Compound, Symmetry, Case, Method, Remark, Result
"fluorine-passivated anatase TiO2(101), 5.2 terminal + 5.2 bridging F per nm²", -, "Mo atom (in Cl2MoO2; bonded to 2 O and 2 Cl, and to 2 F of the surface) of reacted MoO2Cl2 (turned into Cl2FMoO2 (with F from the slab, on F and Ti)), coverage 0.86 per nm²", r²SCAN on r²SCAN+rVV10 geometries, "other products may be lower; less sure, as electrons probably drifted into a level that the hole pulls down", "Bader atomic charge q(Mo) in the core-hole final state, hole charge counted 2.32 e; increase in the adsorbate's Bader electron population with the core hole (an overestimate of the charge transfer) 0.39"
"OH- and H-passivated Si(100)-2×1 (one of each per dimer, OH lining one side of the row and H the other)", -, "Mo atom (in C12H31MoN4; bonded to 4 N, and to O of the surface) of reacted Mo(NtBu)2(NMe2)2 (turned into C12H31MoN4 (with H from the slab, on O)), coverage 0.42 per nm²", r²SCAN on r²SCAN+rVV10 geometries, "the surface is metastable, as it has a lower form; other products may be lower", Bader effective charge of molybdenum in the ground state 2.33 e
tetragonal niobium trialuminide (NbAl3), "I4/mmm, tetragonal", Mo substitutional on Nb, r²SCAN, -, net Bader charge of molybdenum -1.86 e; magnetic moment on the Mo atom 0 μB; V_rel -4.3 Å³; shortest molybdenum-aluminum distance 2.69 angstrom
"bare cubic TaN(100), distorted", -, "Mo atom (bonded to 5 Cl, and to N and 2 Ta of the surface) of intact adsorbed MoCl5, coverage 0.65 per nm²", r²SCAN on r²SCAN+rVV10 geometries, "the thin slab distorts; the surface is metastable, as it has a lower form; may be in another magnetic state", "Bader effective charge of molybdenum in the ground state 1.31 e; Bader atomic charge q(Mo) in the core-hole final state, hole charge counted 0.95 e; increase in the adsorbate's Bader electron population with the core hole (an overestimate of the charge transfer) 1.17"
bare Mo(110) surface, -, "surface Mo atom (bonded to 10 Mo, and to O of the adsorbate; 0.1 Å above the adsorbate-free surface's top heavy atom; one of 2 alike) beside intact adsorbed BuPO3H2, coverage 0.65 per nm²", r²SCAN on r²SCAN+rVV10 geometries, -, "Bader effective charge of molybdenum in the ground state 0.12 e; Bader atomic charge q(Mo) in the core-hole final state, hole charge counted -0.31 e"
"Mo_i in CDO (SiCOH), CH3/Si = 2/3", -, "charge +1, mean over cells", r²SCAN, the glass is a bond-switching model, Bader atomic charge of Mo at the TS of the hop 0.96 e; network deformation energy of the glass in the activated state of the diffusion hop 1.37 eV
interstitial Mo in amorphous Al3O3N, -, "charge +2, mean over cells' lowest sites", r²SCAN, a learned potential made the glass, Mo Bader charge 1.27 e; net spin moment 4 μB
low-density a-SiO2 with one extra Mo atom, -, "charge +1, mean over cells", r²SCAN, the glass is a bond-switching model, Bader atomic charge of Mo at the TS of the hop 0.91 e; total magnetic moment at the transition state of migration 5 μB; shortest interatomic distance to Mo at the migration transition state 2.38 angstrom; network deformation energy of the glass in the activated state of the diffusion hop 0.35 eV
fluorinated (-111) face of monoclinic-phase HfO2 carrying 18.3 fluorine atoms per square nanometer, -, "Mo atom (bonded to 6 F) of intact adsorbed MoF6, coverage 0.76 per nm²", r²SCAN on r²SCAN+rVV10 geometries, "the surface is metastable, as it has a lower form; a bond of the surface opens; less sure, as electrons probably drifted into a level that the hole pulls down", "Bader atomic charge q(Mo) in the core-hole final state, hole charge counted 2.88 e; increase in the adsorbate's Bader electron population with the core hole (an overestimate of the charge transfer) 0.54"
interstitial Mo in amorphous ZrO2, -, "charge +3, mean over cells' lowest sites", r²SCAN, a learned potential made the glass, Mo Bader charge 1.93 e; net spin moment 3 μB
Mo(110)/a-SiO2/Mo(110) stack with 1.8 extra O atoms per nm², -, "Mo atom (bonded to 1 Ti at 2.59 Å, 10 Mo at 2.61 to 3.20 Å and 1 Si at 2.88 Å; bonded to the added Ti; in the electrode's outer plane) at Ti on Si's site (2.5 Å into the amorphous SiO2 from the electrode's outer plane) in a stack", r²SCAN, "one small model of the interface; the stack has a lower, rebuilt form; includes a wider rearrangement of the stack", Bader atomic charge QB(Mo) in the electronic ground state -0.13 e
interstitial Mo in amorphous ZrSiO4, -, "charge 0, mean over cells' lowest sites", r²SCAN, a learned potential made the glass, Mo Bader charge 0.85 e; net spin moment 2 μB
orthorhombic zirconium disilicide (ZrSi2), "Cmcm, orthorhombic", "migration of the Mo interstitial, axes c < a < b", r²SCAN, -, Bader charge of Mo in the lowest-energy configuration -0.59 e; μ(Mo) in the lowest-energy state 0 μB; ground-state relaxation volume 23.8 Å³; shortest Mo–Si interatomic distance in the most stable configuration 2.34 angstrom; shortest Mo–Zr interatomic distance in the most stable configuration 2.91 angstrom
pristine (001) facet of m-ZrO2, -, "Mo atom (in ClMoO2; bonded to 2 O and Cl, and to 2 O of the surface) of reacted MoO2Cl2 (split into ClMoO2 (on O and Zr) and Cl (on Zr)), coverage 0.93 per nm²", r²SCAN on r²SCAN+rVV10 geometries, "the surface is metastable, as it has a lower form; other products may be lower", Bader effective charge of molybdenum in the ground state 2.63 e
interstitial Mo in amorphous GeSe, -, "charge +2, mean over cells' lowest sites", r²SCAN, a learned potential made the glass, Mo Bader charge 0.92 e; net spin moment 0.0 μB
"GaN(10-10), with one F on each top Ga and one H on each top N", -, "Mo atom (in Cl2MoO2; bonded to 2 O and 2 Cl, and to 2 F of the surface) of reacted MoO2Cl2 (turned into Cl2FMoO2 (with F from the slab, on F and Ga)), coverage 1.01 per nm²", r²SCAN on r²SCAN+rVV10 geometries, "other products may be lower; less sure, as electrons probably drifted into a level that the hole pulls down", "Bader atomic charge q(Mo) in the core-hole final state, hole charge counted 2.35 e; increase in the adsorbate's Bader electron population with the core hole (an overestimate of the charge transfer) 0.43"